- Ti5AlSb2(101) [I4/mcm, #140], 4.6 Å film: HSE06 hybrid DFT calculated band gap Eg 0.00 eV
- Cd5STe4 [Cm, #8], point defect As_Te (site 4 of 4), 1 in 12: r2SCAN meta-GGA lattice parameter along the a axis 14.98 Å, b lattice parameter 4.500 Å, unit-cell parameter c 11.08 Å, average of the 4 shortest interatomic distances from the doping site 2.595 Å, relative change in volume per atom -1.583 %